Calculated properties

AlMe2(OiPr) adsorbed on Si(100)-(2×1), with one NH2 and one H on each dimer, and every NH2 on the same side of the row, coverage 0.85 per nm², intact by r²SCAN+rVV10 -> deformation energy of the surface 0.23 eV, E_def(adsorbate) 0.57 eV, interaction energy (E_int) of the distorted fragments, adsorbate and surface -2.37 eV, Ec^nl contribution to E_ads -0.40 eV
H2O2/bixbyite-Y2O3(111) (clean surface), molecular adsorption, coverage 0.52 nm⁻² by r²SCAN+rVV10 (remark: at best metastable, as a reacted form is lower in r2SCAN+rVV10) -> deformation energy of the surface 0.07 eV, E_def(adsorbate) 0.09 eV, interaction energy (E_int) of the distorted fragments, adsorbate and surface -1.53 eV, Ec^nl contribution to E_ads -0.14 eV, zero-point vibrational energy difference upon adsorption 0.06 eV, ω_max of the adsorbate (harmonic) 3392 cm^-1